Computed values

r2SCAN molecular dynamics gives the recoil ejection of MoF from the surface of initially clean Mo(110) with 3.6 F atoms added per nm² (outward-normal kick to the whole MoF group incl. shared ligands, 10 Mo-Mo and 2 F-Mo bonds to the surface, Mo 1.43 Å below the highest atom, 0.84 nm² cell, 0 K, single trajectory at 9.093 eV recoil) a kinetic energy of the MoF along the normal (at 147.11 fs) of 0.94 eV, a kinetic energy of the MoF along the normal (at 194.71 fs) of 0.49 eV and a kinetic energy of the MoF along the normal (at 260.09 fs) of 0.27 eV.